crystal, space group, theory, result
Al₁₆Ir₉La₂, "Immm, #71", r2SCAN, V_zz(La) -10.3 ×10²¹ V/m²; quadrupole asymmetry parameter for lanthanum 0.33; magnitude of C_Q(La) 51.2 MHz; highest nuclear quadrupole resonance frequency of lanthanum 10.8 MHz
Li₂S₄SiSn, "Cm, #8", r2SCAN, V_zz(Li) 0.151 ×10²¹ V/m²; quadrupole asymmetry parameter for lithium 0.20; magnitude of C_Q(Li) 0.146 MHz; highest nuclear quadrupole resonance frequency of lithium 0.074 MHz; V_zz(Sn) -12.1 ×10²¹ V/m²; quadrupole asymmetry parameter for tin 0.11
SrAgZnSn2, I-4m2, r2SCAN, V_zz(Zn) -2.42 ×10²¹ V/m²; quadrupole asymmetry parameter for zinc 0.00; magnitude of C_Q(Zn) 7.14 MHz; highest nuclear quadrupole resonance frequency of zinc 2.14 MHz; V_zz(Sn) 8.04 ×10²¹ V/m²; quadrupole asymmetry parameter for tin 0.35
C₁₀H₁₀FN₂O₂V, "C2/c, #15", r2SCAN+rVV10, V_zz(N) -5.78 ×10²¹ V/m²; quadrupole asymmetry parameter for nitrogen 0.12; magnitude of C_Q(N) 2.86 MHz; highest nuclear quadrupole resonance frequency of nitrogen 2.23 MHz; V_zz(V) 9.81 ×10²¹ V/m²; quadrupole asymmetry parameter for vanadium 0.09
orthorhombic copper germanium selenide, -, r2SCAN, V_zz(Cu) 1.43 ×10²¹ V/m²; quadrupole asymmetry parameter for copper 0.00; magnitude of C_Q(Cu) 7.63 MHz; highest nuclear quadrupole resonance frequency of copper 3.82 MHz; V_zz(Ge) -6.41 ×10²¹ V/m²; quadrupole asymmetry parameter for germanium 0.70
CrNaS₄Sn, "Pm, #6", r2SCAN, V_zz(Na) -0.54 ×10²¹ V/m²; quadrupole asymmetry parameter for sodium 0.42; magnitude of C_Q(Na) 1.35 MHz; highest nuclear quadrupole resonance frequency of sodium 0.693 MHz; V_zz(Cr) -0.79 ×10²¹ V/m²; quadrupole asymmetry parameter for chromium 0.71
C12H16N2, P21/c, r2SCAN+rVV10, V_zz(N) -8.32 ×10²¹ V/m²; quadrupole asymmetry parameter for nitrogen 0.08; magnitude of C_Q(N) 4.11 MHz; highest nuclear quadrupole resonance frequency of nitrogen 3.17 MHz
NbPd₃Pt₄, "I4/mmm, #139", r2SCAN, V_zz(Nb) -3.64 ×10²¹ V/m²; quadrupole asymmetry parameter for niobium 0.00; magnitude of C_Q(Nb) 28.2 MHz; highest nuclear quadrupole resonance frequency of niobium 4.70 MHz
La7Sn3N2, Cmmm, r2SCAN, V_zz(N) -1.62 ×10²¹ V/m²; quadrupole asymmetry parameter for nitrogen 0.63; magnitude of C_Q(N) 0.801 MHz; highest nuclear quadrupole resonance frequency of nitrogen 0.726 MHz
La4SbP2O, Cmcm, r2SCAN+rVV10, V_zz(O) 0.95 ×10²¹ V/m²; quadrupole asymmetry parameter for oxygen 0.23; magnitude of C_Q(O) 0.589 MHz; highest nuclear quadrupole resonance frequency of oxygen 0.175 MHz
Rb3CeBi2Se6, C2/m, r2SCAN+rVV10, V_zz(Bi) -2.77 ×10²¹ V/m²; quadrupole asymmetry parameter for bismuth 0.00; magnitude of C_Q(Bi) 28.2 MHz; highest nuclear quadrupole resonance frequency of bismuth 4.70 MHz
Y2Ru4Ge3P, P4mm, r2SCAN, V_zz(P) 3.02 ×10²¹ V/m²; quadrupole asymmetry parameter for phosphorus 0.00
C15H15FN2OS, Cc, r2SCAN+rVV10, V_zz(O) -14.4 ×10²¹ V/m²; quadrupole asymmetry parameter for oxygen 0.50; magnitude of C_Q(O) 8.93 MHz; highest nuclear quadrupole resonance frequency of oxygen 2.56 MHz; V_zz(S) 17.3 ×10²¹ V/m²; quadrupole asymmetry parameter for sulfur 0.83
Hf₃MgP₄, "P2/c, #13", r2SCAN, V_zz(Mg) -0.19 ×10²¹ V/m²; quadrupole asymmetry parameter for magnesium 0.10; magnitude of C_Q(Mg) 0.908 MHz; highest nuclear quadrupole resonance frequency of magnesium 0.272 MHz
Ag₂K₃NaP₂, "Pm, #6", r2SCAN+rVV10, V_zz(Na) -0.63 ×10²¹ V/m²; quadrupole asymmetry parameter for sodium 0.69; magnitude of C_Q(Na) 1.58 MHz; highest nuclear quadrupole resonance frequency of sodium 0.850 MHz; V_zz(Ag) -22.6 ×10²¹ V/m²; quadrupole asymmetry parameter for silver 0.25
AgBa₂In₂, "C2/m, #12", r2SCAN, V_zz(Ag) 6.78 ×10²¹ V/m²; quadrupole asymmetry parameter for silver 0.47